According to hybrid DFT (HSE06), CoScBC [Pmm2] (1 + 1 superlattice) has a bulk modulus B of 168 GPa.